Q: What does DFT-r2SCAN give for TiV2O7 in Pa-3?
A: The minimum swap energy ΔE_swap over pairs of unlike atoms is 1.33 eV.

Q: What does DFT-r2SCAN give for ZrRhSb in F-43m (remark: another defect is cheaper)?
A: The minimum swap energy ΔE_swap over pairs of unlike atoms is 5.58 eV.

Task: estimate the r²SCAN+rVV10 result for Sc2TeSe2 in Immm.
Answer: minimum swap energy ΔE_swap over pairs of unlike atoms 2.13 eV

Task: estimate the DFT-r2SCAN result for Fe11Co5 in P4/mmm.
Answer: minimum swap energy ΔE_swap over pairs of unlike atoms -0.05 eV

Task: estimate the DFT-r2SCAN result for MgZrN2 in P6_3/mmc (elements: metals).
Answer: minimum swap energy ΔE_swap over pairs of unlike atoms -0.67 eV

Task: estimate the DFT-HSE06 result for Sr2Cu2ThS5 in C2/m.
Answer: minimum swap energy ΔE_swap over pairs of unlike atoms 0.87 eV

Q: What does DFT-r2SCAN give for ScAl3 in R-3m?
A: The minimum swap energy ΔE_swap over pairs of unlike atoms is 2.51 eV.

Q: What does DFT-r2SCAN give for VFeCo4Ga2 in P4/mmm (elements: metals)?
A: The minimum swap energy ΔE_swap over pairs of unlike atoms is 0.53 eV.

Q: What does DFT-r2SCAN give for FeCo4Al3 in Im-3m (elements: metals)?
A: The minimum swap energy ΔE_swap over pairs of unlike atoms is 0.07 eV.

Task: estimate the DFT-r2SCAN result for Li2FePd3 in Cmmm.
Answer: minimum swap energy ΔE_swap over pairs of unlike atoms 0.12 eV

Q: What does DFT-r2SCAN give for Tb2MgGa2 in P4/mbm?
A: The minimum swap energy ΔE_swap over pairs of unlike atoms is 1.08 eV.

Task: estimate the DFT-r2SCAN result for Ca3LaP3 in R3c (elements: metals).
Answer: minimum swap energy ΔE_swap over pairs of unlike atoms -0.01 eV

Q: What does DFT-r2SCAN give for BaYCuS3 in Cmcm?
A: The minimum swap energy ΔE_swap over pairs of unlike atoms is 2.67 eV.

Task: estimate the DFT-HSE06 result for Cu2MgGeSe4 in I-4.
Answer: minimum swap energy ΔE_swap over pairs of unlike atoms 0.20 eV

Task: estimate the r²SCAN+rVV10 result for Ge2TeSe in Pm.
Answer: minimum swap energy ΔE_swap over pairs of unlike atoms 0.94 eV

Task: estimate the r²SCAN+rVV10 result for In2AsSe in P4/mmm.
Answer: minimum swap energy ΔE_swap over pairs of unlike atoms 1.96 eV

Task: estimate the DFT-r2SCAN result for Y2AuAl6Ge4 in R-3m.
Answer: minimum swap energy ΔE_swap over pairs of unlike atoms 1.41 eV

Task: estimate the DFT-r2SCAN result for MgTiN2 in R-3m.
Answer: minimum swap energy ΔE_swap over pairs of unlike atoms 0.51 eV

Q: What does r²SCAN+U give for CaMo2O4 in Fd-3m?
A: The minimum swap energy ΔE_swap over pairs of unlike atoms is 2.14 eV.

Q: What does DFT-r2SCAN give for Cu2BeSnS4 in I-4 (elements: metals)?
A: The minimum swap energy ΔE_swap over pairs of unlike atoms is 0.44 eV.

Q: What does DFT-r2SCAN give for C15 CaPt2 in Fd-3m?
A: The minimum swap energy ΔE_swap over pairs of unlike atoms is 3.59 eV.

Q: What does DFT-r2SCAN give for BaMn2P2 in I4/mmm (remark: another defect is cheaper)?
A: The minimum swap energy ΔE_swap over pairs of unlike atoms is 6.15 eV.

Task: estimate the DFT-r2SCAN result for In2AsP in P-4m2.
Answer: minimum swap energy ΔE_swap over pairs of unlike atoms 3.20 eV

Task: estimate the r²SCAN+rVV10 result for InGe6Se8 in R-3.
Answer: minimum swap energy ΔE_swap over pairs of unlike atoms 0.32 eV

Q: What does DFT-r2SCAN give for Tl5Ag4Te4 in I4/m?
A: The minimum swap energy ΔE_swap over pairs of unlike atoms is 0.74 eV.

Q: What does DFT-r2SCAN give for SmCu2Al in Pnma (elements: metals)?
A: The minimum swap energy ΔE_swap over pairs of unlike atoms is 0.28 eV.

Q: What does r²SCAN+rVV10 give for KBaNbS4 in Pnma?
A: The minimum swap energy ΔE_swap over pairs of unlike atoms is 0.26 eV.

Task: estimate the r²SCAN+rVV10 result for chalcopyrite LiGaTe2 (remark: another defect is cheaper).
Answer: minimum swap energy ΔE_swap over pairs of unlike atoms 1.16 eV

Task: estimate the DFT-r2SCAN result for WFeB in Pnma.
Answer: minimum swap energy ΔE_swap over pairs of unlike atoms 2.02 eV

Q: What does DFT-r2SCAN give for Pr4Pt3Te in Cmcm (elements: metals)?
A: The minimum swap energy ΔE_swap over pairs of unlike atoms is 0.80 eV.

Q: What does DFT-r2SCAN give for Y2Ge3 in P-1 (remark: another defect is cheaper)?
A: The minimum swap energy ΔE_swap over pairs of unlike atoms is 2.65 eV.

Q: What does DFT (LDA) give for orthorhombic MnAl6 (elements: metals)?
A: The minimum swap energy ΔE_swap over pairs of unlike atoms is 1.76 eV.